DFT results

| Compound | Space group | Case | Theory | Work function Φ [eV] | lab value |
|---|---|---|---|---|---|
| HfC | - | (110) surface slab, about 14 Å thick, with Ta for the outermost Hf | DFT-PBE | 4.42 | - |
| NiSi2(11-20) slab | P-3m1, no. 164 | 5.7 Å film | DFT-PBE | 4.35 | NiSi2 (Fm-3m): work function = 5.03 eV |
| CuAl4 | - | (001) surface slab, about 12 Å thick ({311} on the underlying cubic axes), with Mg for the outermost Al | DFT-PBE | 3.65 | - |
| Y3Si2I(11-20) slab | P-3m1, no. 164 | 8.3 Å film | DFT-PBE | 3.07 | - |